formula	symmetry	system	theory	remark	result
β-Si3N4	-	complex formed by Ge replacing Si and C replacing Si, net spin moment: 1 μB for charge -1, 0 μB for charge -2	hybrid DFT (HSE06)	-	transition level above valence band (-1/-2) 4.16 eV; transition level below conduction band (-1/-2) 1.60 eV
rutile GeO2	-	Ni replacing Ge, net spin moment: 0 μB for charge 0, 1 μB for charge -1	hybrid DFT (HSE06)	-	transition level above valence band (0/-1) 1.16 eV; transition level below conduction band (0/-1) 2.61 eV
cubic Y2O3	-	complex formed by Si replacing Y and Ge replacing Y, charge-state-specific ground-state geometry	hybrid DFT (HSE06)	its two charges lie on unlike sites or axes; not checked against measurements	transition level above valence band (+2/0) 3.35 eV; pressure coefficient of the transition level's height above the valence band (+2/0) 45 meV/GPa; pressure coefficient of the transition level's depth below the conduction band (+2/0) -16 meV/GPa
theta-Al2O3	C2/m, no. 12	O vacancy, O site, CN = 3 (Al), d_avg = 1.83 Å, M = 0 μB (q = +2), 1 μB (q = +1)	hybrid DFT (HSE06)	one charge is never the lowest (negative U)	transition level above valence band (+2/+1) 3.64 eV; transition level below conduction band (+2/+1) 2.93 eV
ZnGaInO4	P2/m, no. 10	complex formed by the In vacancy and Ga on the Zn site, cation-ordered structure, In site coordinated by 6 O, average distance 2.19 Å, total magnetic moment 2 μB for q = +2 and 1 μB for q = +1	DFT (r2SCAN)	the same atoms are lower as another defect; one charge would lose its carrier to a band; this method missed its lab check	transition level above valence band (+2/+1) -0.13 eV; transition level below conduction band (+2/+1) 1.93 eV
cristobalite-like GeSe2	I-42d, no. 122	Pt in an interstitial position	DD-RSH-CAM	a lower state may be missing; spin-orbit coupling matters here, and is left out; less sure for a partly filled d or f shell; this method missed its lab check	transition level above valence band (+2/+1) 0.40 eV; transition level below conduction band (+2/+1) 2.45 eV; transition level above valence band (+1/0) 1.02 eV; transition level below conduction band (+1/0) 1.83 eV; transition level above valence band (0/-2) 2.16 eV; transition level below conduction band (0/-2) 0.69 eV
self-trapped holes (a peroxide at charge +2) in amorphous In-Ga-Zn oxide (In:Ga:Zn = 2:3:1)	-	mean of sites at the valence band edge	HISS	a learned potential made the glass; not checked against measurements, and a related check on crystals missed	transition level above valence band (+2/0) 1.47 eV
AlAs	-	Ti replacing Al, net spin moment: 1 μB for charge 0, 2 μB for charge -1	DD-r2SCAN	-	transition level above valence band (0/-1) 1.76 eV; transition level below conduction band (0/-1) 0.59 eV
GaN	-	complex formed by the Ga vacancy and O replacing N, net spin moment: 2 μB for charge 0, 1 μB for charge -1	HISS	the spin is unsure; this method missed its lab check	transition level above valence band (0/-1) 1.87 eV; transition level below conduction band (0/-1) 2.18 eV
Al4Sb3As	P-43m, no. 215	I replacing Sb, alloy with an ordered atomic arrangement	G₀W₀@r2SCAN + r2SCAN+rVV10 relaxation energies	spin-orbit coupling matters here, and is left out; a charge may not be stable; not converged with the cell's size; not checked against measurements	transition level above valence band (+2/+1) 1.28 eV; transition level above valence band (+1/0) 1.27 eV
AlN	-	complex formed by the Al vacancy and Ca replacing Al, net spin moment: 1 μB for charge +1, 0 μB for charge 0	DD-r2SCAN	the same atoms are lower as another defect	transition level above valence band (+1/0) 1.94 eV; transition level below conduction band (+1/0) 4.71 eV
zinc-blende ZnS	F-43m	Sn on Zn's site	r2SCAN with HSE06 band edges	the host's gap may be too narrow	transition level above valence band (+2/+1) 1.49 eV; transition level below conduction band (+2/+1) 1.89 eV; transition level above valence band (+1/0) 1.85 eV; transition level below conduction band (+1/0) 1.52 eV
monoclinic HfO2	-	complex formed by N in an interstitial position and Ti replacing Hf, net magnetization 1 μB (q = -2), 0 μB (q = -3), metastable geometry for q = -2	DD-r2SCAN	one charge is never the lowest (negative U); the same atoms are lower as another defect	transition level above valence band (-2/-3) 3.37 eV; transition level below conduction band (-2/-3) 3.21 eV
galena (PbS)	Fm-3m	Mo on Pb's site	r2SCAN+rVV10 with HSE06 band edges	spin-orbit coupling matters here, and is left out; less sure for a partly filled d or f shell; a charge may not be stable; this method missed its lab check	transition level above valence band (+4/+3) 0.07 eV; transition level below conduction band (+4/+3) 0.74 eV; transition level above valence band (+3/+2) 0.08 eV; transition level below conduction band (+3/+2) 0.72 eV; transition level above valence band (+2/+1) 0.12 eV; transition level below conduction band (+2/+1) 0.69 eV
adsorbed Ti adatom on a free-standing single puckered layer of SnSe	-	-	r2SCAN+rVV10 + spin-orbit coupling	the same atoms are lower as another defect; an unsure charge correction; such values missed their lab check	transition level above valence band (+2/+1) 0.26 eV; transition level below conduction band (+2/+1) 1.04 eV; transition level relative to the vacuum level (+2/+1) -4.39 eV; transition level above valence band (-1/-2) 1.43 eV; transition level below conduction band (-1/-2) -0.13 eV; transition level relative to the vacuum level (-1/-2) -3.22 eV
Si2N2O	Cmc21	Cu on Si's site, net spin 3 μB at charge 0 and 2 μB at charge -1	HISS	this method missed its lab check	transition level above valence band (0/-1) 1.70 eV; transition level below conduction band (0/-1) 5.73 eV